First-principles data

MoCr3Rb2F12 [C2/m] by r2SCAN+U -> nearest neighbours (Cr–F) 1.94 Å, nearest neighbours (Mo–F) 2.04 Å, nearest neighbours (Rb–F) 2.80 Å
La6SiAs2Te3 [C2/m] by r2SCAN+rVV10 -> elastic constant (C46) -9.9 GPa
La2Ni5C3 [P4/mbm] by r2SCAN -> interband ε2 (3 eV) 11, interband ε2 (5 eV) 7.0
GaSc4C2S [P-6m2] by r2SCAN -> reflectance (450 nm) 35 %, reflectance (550 nm) 41 %, reflectance (633 nm) 44 %, reflectance (650 nm) 45 %
AmFe2Ra3O9 [P-3m1] by HSE06 -> sizes of the largest moments within atomic spheres (Fe) 3.91 μB, sizes of the largest moments within atomic spheres (Am) 3.71 μB, sizes of the largest moments within atomic spheres (O) 0.12 μB
C13H10Br2N2O [C2/c] by HSE06 -> calculated band gap 4.31 eV
PuAgCsBr5 [C2/c] by r2SCAN+rVV10 -> magnetic moment 0.62 μB/atom
BaNiCuSb2 [I-4m2] by r2SCAN -> field gradient Vzz (Sb) 23.0 ×10²¹ V/m², field gradient's asymmetry (Sb) 0.10, quadrupole coupling size (Sb) 302 MHz, highest NQR line (Sb) 90.6 MHz